Simulation summary

Task: estimate the HISS result for Y3C [Immm].
Answer: mean density of states in a window of roughly ±0.4 eV centred on EF 0.773 states/eV per atom

Task: estimate the DFT (LDA) result for Ru incorporated on the Ta sublattice (Ru_Ta) (site 1 of 3) in Ta3Nb2C2N3 [P3m1] (1 in 12).
Answer: mean density of states in a window of roughly ±0.4 eV centred on EF 0.346 states/eV per atom

Task: estimate the rev-vdW-DF2 result for Pb incorporated on the Ag sublattice (Pb_Ag) in SrAu2Ag2 [I4/mmm] (1 in 10).
Answer: mean density of states in a window of roughly ±0.4 eV centred on EF 0.368 states/eV per atom

Task: estimate the DFT-PBEsol result for substitutional Lu (Lu_Sn) in α-Sn [Fd-3m] (3.12% Lu).
Answer: mean density of states in a window of roughly ±0.4 eV centred on EF 0.215 states/eV per atom